Calculated properties

* LiNdO₂ (P2₁/c, monoclinic): full matrix elements in PBEsol, on HSE06's bands mobility of electrons from a full-matrix-element calculation 16 cm² V⁻¹ s⁻¹
* β-Mg₂Si: full matrix elements in PBEsol, on HSE06's bands mobility of electrons from a full-matrix-element calculation 610 cm² V⁻¹ s⁻¹
* Cu₂CdSiSe₂S₂ (C2, monoclinic): full matrix elements in PBEsol, on HSE06's bands mobility of electrons from a full-matrix-element calculation 610 cm² V⁻¹ s⁻¹